DFT results

HSE06 gives Ca2MnS3 [P-3m1] (same cell size and shape as Ca2MgS3) a net spin moment of 0.83 μ_B/atom.
r²SCAN predicts that Ti4Ir2Co4NiPtAl4 [I-42m] has a net spin moment of 0.37 μ_B/atom.